## 3C-gallium monophosphide, Cl_P, most favourable atomic arrangement for each defect charge
r2SCAN results
remark: not checked against measurements
lowest principal value of the elastic dipole (positive if it expands the crystal) (charge 0): -7.7 eV
middle principal value of the elastic dipole (positive if it expands the crystal) (charge 0): 5.5 eV
highest principal value of the elastic dipole (positive if it expands the crystal) (charge 0): 10.7 eV

## otherwise adsorbate-free Si(001) 2×1 surface with one Ge atom in the subsurface directly under the adsorption site, reaction SiH2* → SiH* + H* (decomposition of an adsorbed fragment; the group's H moves to a surface Si atom that is bonded to its site) bridging neighbouring atoms of two dimers in one row (Si and Si), surface supercell of 2.36 nm²
transition-state theory on r2SCAN+rVV10 results
remark: this method missed its lab check on barriers; a state with two lone dangling bonds may have a lower, spin-polarized form
log10 of the rate constant of crossing the barrier in s⁻¹ (400 °C): 6.0
log10 of the rate constant of crossing the barrier in s⁻¹ (600 °C): 7.6
log10 of the rate constant of crossing the barrier in s⁻¹ (800 °C): 8.6
log10 of the rate constant of crossing the barrier in s⁻¹ (1000 °C): 9.4

## vacant Ru site on the Ru/Si-terminated (211) facet of RuSi (structure type CsCl), ideal, unreconstructed surface
RPBE + transition-state theory with r2SCAN vibrations results
remark: the same calculation in r2SCAN missed its lab check on pure metals' adatoms; this ideal face wouldn't be stable in equilibrium
log10 of the defect's own diffusion coefficient in cm²/s at 300 °C (along [01-1]): -20.0

## gas-phase CH3OH oxidative addition to the (acac)Rh fragment giving (acac)RhH(CH3O), acac: acetylacetonate
r2SCAN-D4//ωB97X-D3(BJ) results
remark: the same calculation in ωB97M-V missed its lab check on transition metals' reaction enthalpies; a ground state's spin is unsure
reaction enthalpy at 298 K: -159.0 kJ/mol

## α-cristobalite SiO2 cut along the (101) plane and hydroxylated to 4.9 Q³ Si–OH groups per nm², etch step (*O)3SiF + SF4(g) → (*O)2SiF2 + *OSF3 (SF4 breaking the Si-O back bond), in-plane cell area of 1.63 nm²
HSE06-D3(BJ)//r2SCAN+rVV10 results
remark: r2SCAN+rVV10 missed its lab check on barriers
activation barrier (from the adsorbed state): 1.45 eV
transition-state energy (relative to the separated reactants): 0.92 eV
reverse barrier: 0.30 eV

## gaseous SOBr2, name: thionyl bromide
ωB97X-D3(BJ) results
Hirshfeld charge on the S atom: 0.37 e
Hirshfeld charge on the O atom: -0.26 e
Hirshfeld charge on each Br atom: -0.06 e

## monoclinic zirconium(IV) oxide, S_O, O sublattice position coordinated by 3 Zr atoms, mean separation 2.09 Å, total spin magnetization 0 μB (charge state +4), 1 μB (charge state +3)
HSE06 results
remark: it has rearranged away from the named sites; one charge is never the lowest (negative U); such values missed their lab check
relaxation energy (charge +4, from the geometry of charge +3): 2.75 eV
relaxation energy (charge +3, from the geometry of charge +4): 1.66 eV

## bare C54-TiSi2(001), reaction Ru(dmbd)(CO)3 → Ru(dmbd)(CO)2* + CO* (Ru(dmbd)(CO)3 = tricarbonyl(2,3-dimethylbutadiene)ruthenium), 1.57 nm² cell
rev-vdW-DF2//r2SCAN+rVV10 results
remark: r2SCAN+rVV10 missed its lab check on barriers; other bonds change too; the slab has a lower form
activation barrier (from the adsorbed state): 0.46 eV
transition-state energy (relative to the separated reactants): -2.45 eV

## CuAu-I ordered GaInAs2 (P-4m2), nearest-neighbor Si_Ga–H_i pair, alternating In and Ga (001) planes (real alloy largely random), charge state 0
r2SCAN results
Bader charge of As (mean over 3 atoms 2.5 Å from the defect's centre): -0.78 e
Bader charge of In (mean over 2 atoms 3.1 Å from the defect's centre): 0.72 e
Bader charge of Ga (one atom 3.1 Å from the defect's centre): 0.69 e
Bader charge of As (mean over 2 atoms 3.6 Å from the defect's centre): -0.69 e
Bader charge of As (one atom 3.7 Å from the defect's centre): -0.65 e
Bader charge of As (one atom 3.8 Å from the defect's centre): -0.69 e

## bare NiSi(010), in the setting Pnma, whose b is the shortest axis, C atom (bonded to 3 H and Zn, and to Ni of the surface) of intact adsorbed ZnMe2, coverage 0.89 per nm²
PBEsol ΔSCF on r2SCAN+rVV10 geometries results
remark: its lab check passed, but had no case like this; the thin slab distorts; the surface is metastable, as it has a lower form; at best metastable, as a reacted form is lower
core-level C 1s binding energy (from the Fermi level, calibrated to one measured line): 283.32 eV

## monoclinic hafnium(IV) oxide, nearest-neighbor W_Hf–H_i pair, most favourable atomic arrangement for each defect charge
HSE06 results
remark: the supercell may bias an open shell's anisotropy; not checked against measurements
change in formation energy at a hydrostatic volume change of -1.5% (charge 0): -55 meV
change in formation energy at a hydrostatic volume change of +1.5% (charge 0): 63 meV
change in formation energy at -2% biaxial strain in the (001) plane (charge 0): 57 meV
change in formation energy at +2% biaxial strain in the (001) plane (charge 0): -40 meV
change in formation energy at -1% strain under uniaxial stress along [100] (charge 0): -17 meV
change in formation energy at +1% strain under uniaxial stress along [100] (charge 0): 15 meV

## anatase TiO2 co-doped with 2 Ga and 1 Mo on Ti sites per 16 formula units, lowest-energy configuration in the search, zero-stress geometry, symmetry P-4m2, a ≤ b along the parent anatase axes
PBEsol on r2SCAN+rVV10 geometries results
remark: not checked against measurements
mean Born effective charge of Ti along a: 6.40 e
mean Born effective charge of Ti along b: 6.40 e
mean Born effective charge of Ti along c: 5.54 e
mean Born effective charge of Ga along a: 4.20 e
mean Born effective charge of Ga along b: 4.20 e
mean Born effective charge of Ga along c: 3.77 e

## nickel disilicide (NiSi2) (Fm-3m), free-standing 2.18 nm thick (111) film, conduction along [10-1] at 300 K, partitioned by atomic-sphere projection weights, slab of 21 atomic layers cleaved to leave Si 0.78 Å above the underlying Ni plane on each face
r2SCAN results
share of the ballistic conductance (layer 1 from the top, Si): 4.5 %
share of the ballistic conductance (layer 2 from the top, Ni): 10.2 %
share of the ballistic conductance (layer 3 from the top, Si): 1.7 %
share of the ballistic conductance (layer 4 from the top, Si): 2.1 %
share of the ballistic conductance (layer 5 from the top, Ni): 8.2 %
share of the ballistic conductance (layer 6 from the top, Si): 2.5 %

## interstitial K in amorphous Ta2O5, EF = (E_VBM + E_CBM)/2
r2SCAN+rVV10 on r2SCAN geometries results
remark: not checked against measurements; a learned potential made the glass
most stable charge state: 1 e

## 1L α-In2Se3, at -4% biaxial strain, uniform polarization reversal at fixed lattice, starting with the fourfold metal below and sixfold above, s is the path length over all atoms
r2SCAN+rVV10 results
remark: not checked against measurements
energy relative to the start at s = 5.47 Å: 0 meV per 5-atom cell

## In-Zn-O in the amorphous phase (In:Zn at. ratio 2:1), O atom (neighbours In at 2.14 Å (which has 6 O), In at 2.15 Å (4 O), In at 2.22 Å (6 O); 2.65 Å from the defect) at interstitial H (charge -1; as H on metal; nearest metals Zn at 1.7 Å, In at 1.8 Å, Zn at 3.0 Å, In at 3.2 Å and In at 3.3 Å)
LAK on r2SCAN geometries results
remark: such values missed their lab check; a learned potential made the glass; usually not the lowest form at this charge
quadrupole coupling C_Q of ¹⁷O: 3.79 MHz
field-gradient asymmetry η: 0.07

## step in which adsorbed CH3CH2C(O)CCHCHCH and adsorbed O react to give adsorbed CH3CH2C(O)CCHCHC and adsorbed OH on Co(0001)
harmonic transition-state theory on RPBE//rev-vdW-DF2 results
log10 of the forward rate constant in s⁻¹ (200 °C, per site at unit coverages): 1.9
log10 of the forward rate constant in s⁻¹ (300 °C, per site at unit coverages): 3.8
log10 of the forward rate constant in s⁻¹ (400 °C, per site at unit coverages): 5.2
log10 of the backward rate constant in s⁻¹ (300 °C, per site at unit coverages): 5.3

## H interstitial in amorphous Ga-Zn-O (Ga:Zn = 5:1), 174-atom supercell, sample 7, EF at the CBM, referenced to ½H2
HSE06 (relaxed in HSE06) results
remark: a learned potential made the glass; not checked against measurements; includes a lasting rearrangement of the glass
formation energy at the most stable site (charge -1, as a hydroxyl beside two trapped electrons): 0.05 eV

## gaseous SrBr, name: strontium monobromide
ωB97M-V//ωB97X-D3(BJ) results
change in the cation's energy on relaxing from the neutral's geometry: -0.02 eV
change in the anion's energy on relaxing from the neutral's geometry: -0.08 eV

## an isolated pair of neutral P and Ge atoms, lowest electronic state found, relative to the separate atoms
scalar-relativistic r2SCAN results
remark: not checked against measurements
interaction energy (0.2 Å apart): 9091.9 eV
interaction energy (0.25 Å apart): 5676.7 eV
interaction energy (0.3 Å apart): 3680.1 eV
interaction energy (0.35 Å apart): 2480.1 eV
interaction energy (0.4 Å apart): 1741.9 eV
interaction energy (0.45 Å apart): 1270.4 eV

## a free-standing (111) film of 5 cation layers cut from monoclinic (P21/c) Hf0.5Zr0.5O2, Hf and Zr in alternate planes, with 1 HCl taken up on each face per 49 Å² cell
r2SCAN+rVV10 results
remark: not checked against measurements; sensitive to the arrangement of H
mean bond length in cation layer 1 (counted from the face with the higher vacuum level): 2.139 Å
mean bond length in cation layer 2 (counted from the face with the higher vacuum level): 2.128 Å
mean bond length in cation layer 3 (counted from the face with the higher vacuum level): 2.132 Å
mean bond length in cation layer 4 (counted from the face with the higher vacuum level): 2.129 Å
mean bond length in cation layer 5 (counted from the face with the higher vacuum level): 2.136 Å

## gaseous Rh(PMe3)⁻, singlet, anion of: (trimethylphosphine)rhodium
ωB97M-V//ωB97X-D3(BJ) results
remark: more diffuse functions might bind the anion more; the ion is at best metastable
electronic energy of the triplet relative to the singlet: 0.15 eV

## reactant complex of the gas-phase reaction Al(CH3CH(CH3)O)(CH3)2 + Si(OH)(NH2)3 → Al(OSi(NH2)3)(CH3)2 + CH3CH(CH3)OH, singlet; second reactant: a molecular model of a silanol on nitride; surface modeled: silicon nitride
ωB97X-D3(BJ) results
Al-O distance (bond that the reaction breaks): 1.77 Å
Al-O Mayer bond order (bond that the reaction breaks): 0.86
H-O distance (bond that the reaction breaks): 0.99 Å
H-O Mayer bond order (bond that the reaction breaks): 0.86
Al-O distance (bond that the reaction forms): 3.44 Å
Al-O Mayer bond order (bond that the reaction forms): 0.00

## Br substituting for one Mo atom 2.3 Å beneath the stepped Mo(321) surface
rev-vdW-DF2 results
remark: this method missed its lab check on pure metals
substitution energy (Br taken from gaseous HBr minus ½ H2, Mo returned to solid Mo): 3.65 eV
segregation energy (from the like site 4.0 Å deep, negative if this site is favored): 0.18 eV